1. amorphous In-Zn oxide (In:Zn = 1:1), Zn atom (bonded to 4 O; 2.87 Å from the defect) at an O vacancy with one H 4.6 Å away (charge -1; as H on metal; the missing O was bonded to 3 In and 1 Zn; the metals nearest to the vacant site are In at 1.7 Å, In at 2.3 Å, In at 2.5 Å, In at 2.5 Å and Zn at 3.5 Å): LAK on r2SCAN geometries (remark: such values missed their lab check; a learned potential made the glass; it may ionize in a larger cell; metals trap two of the electrons, and in HSE06 such forms are almost never as stable as charge +1) quadrupole coupling C_Q of ⁶⁷Zn 29.5 MHz
2. amorphous oxide with a metal composition of In:Ga:Zn = 2:3:1, Zn atom (with a share of the trapped electrons; neighbours O at 1.96 and 2.02 Å; H at 1.84 Å; nearest metal Ga at 2.46 Å; 1.58 Å from the defect) at an O vacancy holding one H (charge -1; as H on metal; the missing O was bonded to 1 In, 2 Ga and 1 Zn; nearest metals Zn at 1.6 Å, Ga at 2.0 Å, Ga at 2.1 Å, In at 2.5 Å and Ga at 2.9 Å): HSE06 on r2SCAN geometries (remark: such values missed their lab check; a learned potential made the glass; it may ionize in a larger cell; metals trap two of the electrons, and in HSE06 such forms are almost never as stable as charge +1) quadrupole coupling C_Q of ⁶⁷Zn 21.6 MHz, field-gradient asymmetry η 0.68